DFT results

crystal	symmetry	system	method	remark	result
rutile TiO2	#136	Mg incorporated on the Ti sublattice next to Al incorporated on the Ti sublattice, charge 0, spin 1/2, about C1 symmetry, nucleus: Ti with 6 O at 1.79 to 2.23 Å, 2.23 Å from the atom with the most spin	PBEsol on HSE06 geometries	a lower, rearranged state exists	⁴⁷Ti Fermi contact term a_iso 0.77 MHz; dipolar hyperfine constant T for ⁴⁷Ti (A∥ = a_iso + 2T) -0.10 MHz; nuclear quadrupole coupling constant CQ of ⁴⁷Ti -43.4 MHz; spin density integrated over the atom's Voronoi cell -0.004 electrons
tetragonal SrTiO3	-	Ag incorporated on the Ti sublattice, charge -2, spin 1/2, about Ci symmetry, nucleus: Ti with 6 O at 1.80 to 2.02 Å, 3.89 Å from the atom with the most spin, mean of 2 alike	HSE	hardly checked against measurements for such a metal; some of the distortion may be the host's own	⁴⁷Ti Fermi contact term a_iso -3.91 MHz; dipolar hyperfine constant T for ⁴⁷Ti (A∥ = a_iso + 2T) -0.86 MHz